formula	space group	system	functional	remark	ionization potential [eV]
η-uranium trioxide (100) surface	-	film 5.2 angstroms in thickness	hybrid DFT (HSE06)	-	8.7
rhombohedral ZnHg₃Te₄ (112̄0) surface	R3m	film 4.5 angstroms in thickness	DFT (r2SCAN)	-	5.3
orthorhombic NiSrF₄ (010) surface	Cmc2₁	film 14.3 angstroms in thickness	DFT (r2SCAN)	not the ground state	6.2
Hf3Ti2S2Se8	C2/m	sheet, 1 layer	HSE06+D3(BJ)	doubtful: this k-mesh is coarse for a metal	5.9